Computed values

The reaction MoOCl4 → MoOCl3* + Cl* on 1 ML H(fcc)/Ru(0001) (surface cell area 1.01 nm²) was studied in rev-vdW-DF2//r²SCAN+rVV10 (remark: r2SCAN+rVV10 missed its lab check on barriers; the saddle may be that of another motion), where its ΔE‡ relative to the separated reactants equals -0.05 eV.
Within optB88-vdW//r²SCAN+rVV10, the reaction RuCpEt(CO)2 → Ru(C5H5)Et(CO)* + CO* (RuCpEt(CO)2 = dicarbonyl(cyclopentadienyl)(ethyl)ruthenium) at a full inhibitor layer of acetylacetone (enol) (bound by Hacac → C5H7O2* + ½ H2; 3.4 per nm²) on bare TiN(100) (1.78 nm² cell) (remark: not checked against measurements; from a constrained structure, not a true saddle) is found to have a ΔE‡ relative to the separated reactants of 3.53 eV and a change in transition-state energy due to the inhibitor (inhibited − uninhibited, most favorable site on each) of 4.03 eV.
The reaction C8H17S* + H2 → OctSH + H* at a full inhibitor layer of 1-octanethiol (bound by OctSH → C8H17S* + ½ H2; 6.1 per nm²) on Cu(111) (clean surface) (surface cell area 1.48 nm²) was studied in rev-vdW-DF2//r²SCAN+rVV10 (remark: r2SCAN+rVV10 missed its lab check on layers' densities and losses; a higher saddle may lie on the way), where its ΔE‡ relative to the separated reactants equals 1.19 eV and its largest Ea from a path minimum equals 0.80 eV.
The reaction O-H* + Y(MeCp)3 → O-Y(MeCp)2* + MeCpH (Y(MeCp)3 = tris(methylcyclopentadienyl)yttrium) at a full inhibitor layer of (dimethylamino)trimethylsilane (bound by SiMe3(NMe2) + H* → SiC3H9* + C2H7N; 2.5 per nm²), less one molecule per cell, on amorphous HfO2 with 6.7 OH per nm² (1.19 nm² cell) was studied in HSE06-D3(BJ)//r²SCAN+rVV10 (remark: not checked against measurements; one patch of a glass that a learned potential made), where its ΔE‡ relative to the separated reactants equals 0.12 eV, its reaction barrier from the adsorbed state equals 1.36 eV, its change in transition-state energy due to the inhibitor (inhibited − uninhibited, most favorable site on each) equals 1.16 eV, its ΔEr for forming the adsorbed products from the non-interacting reactants equals -0.50 eV and its ΔE, separated reactants → separated products equals -1.07 eV.
Within optB88-vdW//r²SCAN+rVV10, the reaction W(CO)6 → W(CO)5* + CO* at a full inhibitor layer of butanethiol (bound by BuSH → C4H9S* + ½ H2; 6.1 per nm²) on W(110) (clean surface) (surface cell area 1.48 nm²) (remark: not checked against measurements; other bonds change too; the inhibitors move aside, over an unknown barrier; the top may be a constrained point on the way into the layer) is found to have a ΔE‡ relative to the separated reactants of 5.42 eV and a change in transition-state energy due to the inhibitor (inhibited − uninhibited, most favorable site on each) of 9.66 eV.
Within HSE06-D3(BJ)//r²SCAN+rVV10, the reaction [C2H5S2]* + MoCl5 → Cl* + [C2H5S2]MoCl4 at a full inhibitor layer of 1,2-ethanedithiol (bound by ethanedithiol + OH* → C2H5S2* + H2O; 2.7 per nm²) on amorphous Al2O3 surface with an OH density of 7.2 nm⁻² (surface cell area 1.11 nm²) (remark: not checked against measurements; an unconfirmed saddle; one patch of a glass that a learned potential made; the slab has a lower form) is found to have a ΔE‡ relative to the separated reactants of -1.25 eV and a reaction barrier from the adsorbed state of 0.24 eV.
The reaction O-H* + Al(iBu)3 → O-Al(iBu)2* + isobutane (Al(iBu)3 = triisobutylaluminium) at a full inhibitor layer of (dimethylamino)trimethylsilane (bound by SiMe3(NMe2) + H* → SiC3H9* + C2H7N; 0.7 per nm²) on methyl-terminated amorphous SiO2 with residual OH (2.8 Si-CH3 and 1.4 OH per nm²), a model of SiOCH (surface cell area 1.45 nm²) was studied in HSE06-D3(BJ)//r²SCAN+rVV10 (remark: not checked against measurements; one patch of a glass that a learned potential made; the slab may have a lower form), where its ΔE‡ relative to the separated reactants equals 0.61 eV, its reaction barrier from the adsorbed state equals 1.59 eV, its change in transition-state energy due to the inhibitor (inhibited − uninhibited, most favorable site on each) equals 1.73 eV, its ΔEr for forming the adsorbed products from the non-interacting reactants equals -1.90 eV and its ΔE, separated reactants → separated products equals -1.52 eV.
The reaction [C4H9S]* + HfCl4 → Cl* + [C4H9S]HfCl3 at a full inhibitor layer of butanethiol (bound by BuSH → C4H9S* + ½ H2; 5.0 per nm²) on Mo(110), with half a layer of O in threefold hollows (2×1) (1.82 nm² cell) was studied in rev-vdW-DF2//r²SCAN+rVV10 (remark: not checked against measurements; from a constrained structure, not a true saddle; the products lie above the transition state; the top may be a constrained point on the way into the layer), where its ΔE‡ relative to the separated reactants equals 1.01 eV.